Computed values

Compound & Space group & Case & Functional & Remark & Result \\
\hline
Mn2AgAl3(110) & P4/mmm, #123 & slab thickness = 7.8 Å & PBEsol & doubtful & density of states within about 0.2 eV of the Fermi level 0.632 states/eV per atom \\
Ir4Ga3Al & P4/mmm & neutral Al-on-Ga antisite (site 2 of 2), 32-atom cell & r2SCAN & - & density of states within about 0.4 eV of the Fermi level 0.289 states/eV per atom \\
MoFeIr6 & P4/mmm, #123 & neutral Mo vacancy (V_Mo), 32-atom simulation cell, with respect to the elemental phases & PBEsol & not the ground state & formation energy 3.20 eV \\
Lu6Al2N & Fm-3m, #225 & - & r2SCAN & - & density 9.314 g/cm³; mean distance to the nearest neighbour 2.510 Å; lattice constant a 9.272 Å; mean distance from Lu to its nearest neighbour 2.290 Å \\